{"compound": "Hf2VS2Se4", "space_group": "P3m1", "method": "PBEsol+DMFT", "largest lasting moment of a d shell in the paramagnet [μB]": 1.110, "largest instantaneous moment of a d shell [μB]": 2.005, "mass enhancement of the quasiparticles": 2.019}
{"compound": "RuCo4Ni3", "space_group": "Pmmm", "method": "PBEsol+DMFT", "largest lasting moment of a d shell in the paramagnet [μB]": 0.939, "largest instantaneous moment of a d shell [μB]": 1.656, "mass enhancement of the quasiparticles": 2.152}
{"compound": "Mn₂Mo₂Cr₃Ru", "space_group": "Pmmm", "system": "at p = 9 GPa", "method": "PBEsol+DMFT", "largest lasting moment of a d shell in the paramagnet [μB]": 2.607, "largest instantaneous moment of a d shell [μB]": 3.047}
{"compound": "PrPd₂In", "space_group": "Fm-3m", "system": "cell parameters taken from PrAg₂In", "method": "PBEsol+DMFT", "largest lasting moment of a d shell in the paramagnet [μB]": 0.009, "largest instantaneous moment of a d shell [μB]": 0.716, "mass enhancement of the quasiparticles": 1.010}
{"compound": "Hf₈Cr", "space_group": "I4/mmm", "method": "PBEsol+DMFT", "largest lasting moment of a d shell in the paramagnet [μB]": 0.815, "largest instantaneous moment of a d shell [μB]": 2.096, "mass enhancement of the quasiparticles": 1.157}
{"compound": "Co4Ga3Sn", "space_group": "R-3m", "method": "PBEsol+DMFT", "largest lasting moment of a d shell in the paramagnet [μB]": 0.349, "largest instantaneous moment of a d shell [μB]": 1.381, "mass enhancement of the quasiparticles": 1.653}
{"compound": "CrNi5P", "space_group": "P4/mmm", "method": "PBEsol+DMFT", "largest lasting moment of a d shell in the paramagnet [μB]": 3.116, "largest instantaneous moment of a d shell [μB]": 3.470}
{"compound": "BeFe₂Si", "space_group": "Fm-3m", "system": "cell parameters taken from CoFe₂Si", "method": "PBEsol+DMFT", "largest lasting moment of a d shell in the paramagnet [μB]": 0.490, "largest instantaneous moment of a d shell [μB]": 1.713, "mass enhancement of the quasiparticles": 1.625}
{"compound": "PdNb2S6", "space_group": "C2/m", "system": "+2% uniaxial strain along [010]", "method": "PBEsol+DMFT", "largest lasting moment of a d shell in the paramagnet [μB]": 0.000, "largest instantaneous moment of a d shell [μB]": 1.642, "mass enhancement of the quasiparticles": 1.053}
{"compound": "Ni₅GaSi", "space_group": "P4/mmm", "method": "PBEsol+DMFT", "largest lasting moment of a d shell in the paramagnet [μB]": 0.158, "largest instantaneous moment of a d shell [μB]": 0.999, "mass enhancement of the quasiparticles": 1.433}
{"compound": "MnGe₂O₅", "space_group": "P-1", "method": "PBEsol+DMFT", "remark": "not the ground state", "largest lasting moment of a d shell in the paramagnet [μB]": 4.867, "largest instantaneous moment of a d shell [μB]": 4.881}
{"compound": "TaCr₂", "space_group": "Fd-3m", "method": "PBEsol+DMFT", "largest lasting moment of a d shell in the paramagnet [μB]": 0.221, "largest instantaneous moment of a d shell [μB]": 1.974, "mass enhancement of the quasiparticles": 1.220}
{"compound": "RhPt₇", "space_group": "Fm-3m", "method": "PBEsol+DMFT", "largest lasting moment of a d shell in the paramagnet [μB]": 0.259, "largest instantaneous moment of a d shell [μB]": 1.290, "mass enhancement of the quasiparticles": 1.053}
{"compound": "MnNi₃Pt", "space_group": "I4mm", "method": "PBEsol+DMFT", "remark": "not the ground state", "largest lasting moment of a d shell in the paramagnet [μB]": 3.381, "largest instantaneous moment of a d shell [μB]": 3.574}
{"compound": "IrCuO₄", "space_group": "Cmmm", "method": "PBEsol+DMFT", "largest lasting moment of a d shell in the paramagnet [μB]": 0.008, "largest instantaneous moment of a d shell [μB]": 0.360, "mass enhancement of the quasiparticles": 1.001}
{"compound": "CuGeF₄", "space_group": "C2/c", "method": "PBEsol+DMFT", "largest lasting moment of a d shell in the paramagnet [μB]": 0.974, "largest instantaneous moment of a d shell [μB]": 0.991}
{"compound": "MnFe₄Co₂Pd", "space_group": "I4/mmm", "method": "PBEsol+DMFT", "largest lasting moment of a d shell in the paramagnet [μB]": 2.904, "largest instantaneous moment of a d shell [μB]": 3.260}
{"compound": "PbPdPt₂O₆", "space_group": "Cmmm", "method": "PBEsol+DMFT", "largest lasting moment of a d shell in the paramagnet [μB]": 0.082, "largest instantaneous moment of a d shell [μB]": 0.865, "mass enhancement of the quasiparticles": 1.039}
{"compound": "Mn₆SiC₂F₆", "space_group": "P-31m", "method": "PBEsol+DMFT", "largest lasting moment of a d shell in the paramagnet [μB]": 4.175, "largest instantaneous moment of a d shell [μB]": 4.287}
{"compound": "Fe₄CoPd₃B₄", "space_group": "Amm2", "method": "PBEsol+DMFT", "largest lasting moment of a d shell in the paramagnet [μB]": 2.154, "largest instantaneous moment of a d shell [μB]": 2.542}
{"compound": "PdCo₂Sn₂", "space_group": "Pmma", "method": "PBEsol+DMFT", "largest lasting moment of a d shell in the paramagnet [μB]": 0.353, "largest instantaneous moment of a d shell [μB]": 1.432, "mass enhancement of the quasiparticles": 1.547}
{"compound": "nickel diselenide", "space_group": "Pa-3", "method": "PBEsol+DMFT", "largest lasting moment of a d shell in the paramagnet [μB]": 0.225, "largest instantaneous moment of a d shell [μB]": 1.080, "mass enhancement of the quasiparticles": 1.426}
{"compound": "MnAu₄In₃", "space_group": "I4/mmm", "method": "PBEsol+DMFT", "largest lasting moment of a d shell in the paramagnet [μB]": 3.778, "largest instantaneous moment of a d shell [μB]": 3.865}
{"compound": "Li₂MoSe₄", "space_group": "Fd-3m", "method": "PBEsol+DMFT", "largest lasting moment of a d shell in the paramagnet [μB]": 0.066, "largest instantaneous moment of a d shell [μB]": 1.758}